Simulation summary

* Pd2SbTe3 (space group P-3), Sn substituting for Sb, 1 in 6: DFT-r2SCAN energy of substitution -0.15 eV
* KNbO3 (space group Amm2), Rb substituting for K, 1 in 6: MACE-MPA-0 (machine-learned potential) energy of substitution 0.42 eV
* NbCo4Ni (space group F-43m), point defect Ta_Nb, 1 in 4: mBEEF (remark: doubtful: it includes the strain energy of another functional's geometry) energy of substitution -0.15 eV
* cinnabar-type HgSe (space group P3221), Cu substituting for Hg, 1 in 12: DFT-r2SCAN energy of substitution 0.92 eV
* NiTa2O6 (space group P42/mnm), Mg substituting for Ni, 1 in 4: DFT-HSE06 (remark: doubtful: it includes the strain energy of another functional's geometry) energy of substitution -2.91 eV
* Ga3AlP3As (space group Pmm2), Pb substituting for Al, 1 in 4: DFT-HSE06 (remark: doubtful: it includes the strain energy of another functional's geometry) energy of substitution 2.88 eV
* SbTe (space group P-3m1), Bi substituting for Sb (site 1 of 3), 1 in 24: TM (remark: doubtful: it includes the strain energy of another functional's geometry) energy of substitution -0.29 eV
* ordered RuAs1.5P0.5 (space group Pm), point defect Re_Ru (next to 5 As and 1 P), 1 in 8: rVV10 (remark: doubtful: it includes the strain energy of another functional's geometry) energy of substitution 1.26 eV
* SrGa3Al4 (space group P4/mmm), point defect Sn_Al, 1 in 16: WC (remark: doubtful: it includes the strain energy of another functional's geometry) energy of substitution 0.34 eV
* Ca4Rh3H12 (space group Im-3m), point defect N_H (1-fold site), 1 in 24: rMS-RPBEl (remark: doubtful: it includes the strain energy of another functional's geometry) energy of substitution 0.87 eV
* CuBC4N4 (space group P-43m), point defect Zn_N, 1 in 16: DFT-HSE06 energy of substitution 5.20 eV
* BaCaAg2As2 (space group P-3m1), point defect Pb_Ag, 1 in 8: DFT-PBEsol energy of substitution 1.41 eV
* FeAuZn (space group P4/nmm), point defect Al_Fe, 1 in 8: SevenNet-l3i5 (machine-learned potential) energy of substitution -0.60 eV
* MgCu2Zn4 (space group I4/mmm), point defect In_Mg, 1 in 4: DFT-r2SCAN energy of substitution 0.82 eV
* Y5Zn2Bi (space group I4/mcm), Li substituting for Zn, 1 in 8: PET-OMat-S (machine-learned potential) energy of substitution 1.22 eV
* Ta2V3Co (space group R-3m), point defect Ti_V, 1 in 12: DFT-HSE06 energy of substitution 0.13 eV
* BaAlGe (space group P63/mmc), Rb substituting for Ba (site 1 of 2), 1 in 16: PET-OMat-S (machine-learned potential) energy of substitution 1.32 eV
* Co3GaC (space group Pm-3m), Si substituting for Ga, 1 in 7: PET-MAD-S 1.6 (machine-learned potential) energy of substitution 0.02 eV
* B20 NiSi, point defect Ir_Si, 1 in 16: r2SCAN+SOC energy of substitution -1.49 eV
* NiAs-type SnCu, point defect Ga_Sn, 1 in 16: DFT-r2SCAN energy of substitution 0.01 eV
* Ti2Ni2Al (space group P4/mbm), point defect Cu_Ni, 1 in 12: DFT-PBEsol energy of substitution 0.65 eV
* Ca3Pt4Si2 (space group C2/m), point defect Ga_Si, 1 in 6: DFT-r2SCAN energy of substitution 0.25 eV
* CsZn4P3 (space group P4/mmm), point defect Sr_Cs, 1 in 4: DFT-r2SCAN (remark: doubtful) energy of substitution -0.01 eV
* beta-AgAlO2, point defect In_Al, 1 in 8: DFT (LDA) (remark: doubtful: it includes the strain energy of another functional's geometry) energy of substitution 4.77 eV